Calculated properties

With DFT-r2SCAN, we obtain for Y3Al2 (I4/mcm) a 4d orbital population per Y atom (occupied states) of 2.0, a band center ε_4d − E_F of occupied Y states of -1.32 eV, a 3p orbital population per Al atom (occupied states) of 2.5 and a band center ε_3p − E_F of occupied Al states of -1.36 eV.
With r²SCAN shifted to the HSE06 gap, we obtain for Ca1 Mg1 O6 Ti2 (R3) a refractive index n (λ → ∞) of 2.05, an ion-clamped dielectric constant of 4.21, a refractive index at 589 nm of 2.10, an optical birefringence (λ → ∞) of 0.147, a birefringence at a wavelength of 589 nm of 0.163 and a ν_d of 30.
Calculations on Li2PaTaO6 (P21/c) with DFT-r2SCAN yield a m_e* of 8.60 m₀.
Calculations on CaYGa3 (Cmcm) with DFT-r2SCAN yield a V_zz(Ca) of 0.63 ×10²¹ V/m², a η of the EFG at Ca of 0.79, a Ca NQCC (absolute value) of 0.619 MHz, a max. NQR freq. (Ca) of 0.124 MHz, a V_zz(Y) of 1.27 ×10²¹ V/m² and a η of the EFG at Y of 0.74.
With DFT-r2SCAN, we obtain for As4 P1 S3 Y8 (R-3m) a maximum ρλ over the transport axes of 20.2 ×10⁻¹⁶ Ω m².
Calculations on Au4 Ba1 In2 Mg1 (R-3m) with DFT-r2SCAN yield a formation energy of -0.54 eV atom⁻¹.
Calculations on Zr6CO (R32) with DFT-r2SCAN yield an unscreened plasma frequency of 1.64 eV, a root mean square (RMS) electron velocity on the Fermi surface of 1.44 ×10⁵ m/s, a product of electrical resistivity ρ and carrier mean free path λ of 30.8 ×10⁻¹⁶ Ω m², a lowest free-carrier plasma energy of 1.53 eV, a ħω_p (max) of 1.69 eV and a product of bulk resistivity and mean free path (ρ_0λ) along the optimal axis of 28.4 ×10⁻¹⁶ Ω m².
With r²SCAN+rVV10, we obtain for Cl5 Cs1 Sn1 Zn1 (C2/c) a V_zz(Cs) of 6.90 ×10²¹ V/m², a η of the EFG at Cs of 0.56, a Cs NQCC (absolute value) of 0.573 MHz, a max. NQR freq. (Cs) of 0.119 MHz, a V_zz(Zn) of -1.36 ×10²¹ V/m² and a η of the EFG at Zn of 0.41.
With r²SCAN+U, we obtain for Ca2 Co1 Nb1 O6 (P21/m) a hole mass along the b-axis of 0.70 m₀, a hole effective mass at 9° from the c axis of 5.0 m₀ and a m_h at 9° to the (100) plane normal of 11 m₀.
Calculations on Li3 Mn1 S6 Y2 (P-1) with DFT-r2SCAN yield a site-projected magnetic moment of Mn of 3.77 Bohr magnetons.
Calculations on La2Au3Sb (Fmmm) with DFT-r2SCAN yield a maximum ρλ over the transport axes of 39.5 ×10⁻¹⁶ Ω m².
Calculations on In1 La15 Y4 (P4/mmm) with DFT-r2SCAN yield a net spin moment of 0.00 Bohr magnetons per atom.
Calculations on Br6 Ti1 Tl2 (P21/c) with r²SCAN+rVV10 yield a calculated minimum direct band gap with spin-orbit coupling of 1.56 eV.
Calculations on ordered Mg0.5Zn0.5RhGa (P-3m1) with DFT-r2SCAN yield an electronic DOS at the Fermi energy of 0.35 per eV per atom.
With DFT-r2SCAN, we obtain for Rb2Pd4U6S17 (P4/mnc) a ⟨q_Bader⟩(Rb) of 0.85 e, a ⟨q_Bader⟩(Pd) of 0.26 e, a ⟨q_Bader⟩(U) of 2.12 e and a ⟨q_Bader⟩(S) of -0.91 e.
With DFT-r2SCAN, we obtain for Li2Mg2Rh2InGa (P-4m2) a formation energy of -0.51 eV atom⁻¹.
With DFT-r2SCAN, we obtain for Nb2 Sb1 Zr1 (Cmcm) a K_0 of 145 GPa.
With DFT-r2SCAN, we obtain for ordered Hf0.5Zr0.5Ni3 (P63/mmc) a lightness (L*) of 83, a redness (a*) of -1, a CIE 1976 b* coordinate of -2 and a CIELAB chroma of 3.
With DFT-r2SCAN, we obtain for Ba4 La1 O12 Ru3 (C2/m) an electron mass parallel to the b-axis of 1.7 m₀, an electron effective mass along a direction 8° from [001] of 9.4 m₀ and an electron eff. mass (8° off the (100) normal) of 40 m₀.
With r²SCAN+rVV10, we obtain for Bi2 Ga1 Sn1 (P4/mmm) a bare Drude plasma energy of 8.13 eV, a smallest principal Drude plasma energy ħω_p of 7.57 eV, a lowest-energy plasmon of 13.39 eV, a localized surface plasmon resonance quality factor −ε_1/ε_2 at 633 nm of 0.80, a solar absorptance of an opaque sample of 20 % and a visible light transmission (VLT) through a 10 nm film of 10 %.
Calculations on In1 Mg1 (R-3m) with DFT-r2SCAN yield a bare Drude plasma energy of 8.63 eV, a smallest principal Drude plasma energy ħω_p of 7.37 eV, a lowest-energy plasmon of 11.39 eV, a localized surface plasmon resonance quality factor −ε_1/ε_2 at 633 nm of 0.48, a solar absorptance of an opaque sample of 18 % and a visible light transmission (VLT) through a 10 nm film of 12 %.
Calculations on Mg1 Pt1 Sr1 (Pnma) with DFT-r2SCAN yield an energy width ΔE of the hyperbolic window of 0.00 eV and an average interband ε₂ between 800 and 2500 nm of 30.
With DFT-r2SCAN, we obtain for Bi1 Cu1 Hf2 (P21/m) an electronic DOS at the Fermi energy of 0.60 per eV per atom.
Calculations on Ba2PbB6O12 (R-3) with DFT-HSE06 yield a calculated direct band gap of 5.55 eV, a calculated band gap in the presence of spin-orbit coupling of 4.96 eV and a calculated minimum direct band gap with spin-orbit coupling of 5.15 eV.